Simulation summary

(Sc, Mo) co-doped monoclinic Hf0.5Zr0.5O2 (P21/c) with 12.5% Sc and 6.25% Mo on the cation sites, relaxed lattice parameters and positions (zero stress), one Hf13Zr13Sc4Mo2O64 SQS, no configurational averaging; r2SCAN+rVV10; effective coordination number of scandium 6.5; d_mean(Sc), bond length 2.146 angstrom; effective coordination number of hafnium 6.7; d_mean(Hf), bond length 2.124 angstrom; effective coordination number of zirconium 6.6; d_mean(Zr), bond length 2.134 angstrom
antipolar orthorhombic (Pbca) HfO2 with Sc on 3.12% of the cation sites and P on 3.12% of the cation sites, stress-free, one quasi-random Hf30ScPO64 cell; r2SCAN+rVV10; effective coordination number of scandium 6.8; d_mean(Sc), bond length 2.160 angstrom; effective coordination number of hafnium 6.7; d_mean(Hf), bond length 2.128 angstrom; effective coordination number of phosphorus 4.0; d_mean(P), bond length 1.562 angstrom